- CrN2H2 (space group P6_3/mmc): r²SCAN+rVV10 density ρ 3.83 g/cm³, decomposition energy ΔEd (compound minus competing phases) 139 meV per atom, cohesive energy of the solid 4.03 eV atom⁻¹